DFT results

| Crystal | Symmetry | Case | Functional | Distance from the Ta atom to its nearest neighbour, Si (charge +2) [Å] | Distance from the Ta atom to its nearest neighbour, Si (charge +1) [Å] | Distance from the Ta atom to its nearest neighbour, Si (charge 0) [Å] |
|---|---|---|---|---|---|---|
| Ge1 Si3 | P-4m2 | Ta interstitial (Ta_i), atomically ordered alloy | HSE06 | 2.49 | 2.45 | 2.44 |